Simulation summary

HSE06 on r²SCAN geometries predicts that a Ga atom (bonded to 4 O; 3.28 Å from the defect) at an O vacancy with one H 3.6 Å away (charge -1; as H on metal; the missing O was bonded to 2 Ga and 1 Zn; the metals nearest to the vacant site are Ga at 1.5 Å, Ga at 1.6 Å, Zn at 2.1 Å, Ga at 3.2 Å and Ga at 3.2 Å) in amorphous Ga-Zn oxide (Ga:Zn = 2:1) (remark: such values missed their lab check; a learned potential made the glass; metals trap two of the electrons; includes a lasting rearrangement of the glass) has a quadrupole interaction constant C_Q of the ⁷¹Ga nucleus of -9.3 MHz.

r2SCAN meta-GGA predicts that a Ga atom (bonded to 5 O; 3.41 Å from the defect) at an O vacancy with one H 3.2 Å away (charge -1; as H on metal; the missing O was bonded to 3 Ga; the metals nearest to the vacant site are Ga at 1.6 Å, In at 1.8 Å, Ga at 2.1 Å, Ga at 3.1 Å and Ga at 3.4 Å) in a-InGaO (In:Ga = 1:5) (remark: such values missed their lab check; a learned potential made the glass; metals trap two of the electrons, and in HSE06 such forms are almost never as stable as charge +1) has a quadrupole interaction constant C_Q of the ⁷¹Ga nucleus of 12.4 MHz and an EFG asymmetry parameter η of 0.84.

LAK on r²SCAN geometries gives a Ga atom (bonded to 5 O; 3.55 Å from the defect) at an O vacancy holding one H (charge +1; as H on metal; the missing O was bonded to 1 In and 2 Ga; nearest metals Ga at 1.7 Å, In at 2.2 Å, Ga at 2.4 Å, In at 3.2 Å and Ga at 3.6 Å) in a-InGaO (In:Ga = 1:2) (remark: such values missed their lab check; a learned potential made the glass; the sign means little, as η is near 1) a quadrupole interaction constant C_Q of the ⁷¹Ga nucleus of -13.8 MHz.

r2SCAN meta-GGA gives a Ga atom (bonded to 4 O; 2.68 Å from the defect) at interstitial H (charge +1; as a hydroxyl; nearest metals Ga at 2.5 Å, Ga at 2.6 Å, Ga at 2.6 Å, Ga at 2.7 Å and Ga at 3.3 Å) in a-GaZnO (Ga:Zn = 5:1) (remark: such values missed their lab check; a learned potential made the glass; includes a lasting rearrangement of the glass) a quadrupole interaction constant C_Q of the ⁷¹Ga nucleus of 19.3 MHz and an EFG asymmetry parameter η of 0.62.

HSE06 on r²SCAN geometries gives a Ga atom (bonded to 4 O; 3.29 Å from the defect) at an O vacancy (charge 0; the missing O was bonded to 3 Ga; nearest metals Ga at 1.4 Å, Ga at 1.7 Å, Ga at 2.3 Å, Ga at 3.3 Å and Ga at 3.4 Å) in Ga$_2$O$_3$ (amorphous) (remark: such values missed their lab check; a learned potential made the glass; includes a lasting rearrangement of the glass) a quadrupole interaction constant C_Q of the ⁷¹Ga nucleus of -16.1 MHz.